{"compound": "LuMgRhSn", "space_group": "F-43m", "method": "r2SCAN meta-GGA", "magnetization M [μB/atom]": 0.00}
{"compound": "Na5Fe4O9", "space_group": "Imm2", "method": "r²SCAN+U", "magnetization M [μB/atom]": 0.06}
{"compound": "LiWF6", "space_group": "P-1", "method": "r²SCAN+U", "remark": "the magnetic order is undecided", "magnetization M [μB/atom]": 0.12}
{"compound": "ZrTa3O6", "space_group": "R-3", "method": "r2SCAN meta-GGA", "magnetization M [μB/atom]": 0.00}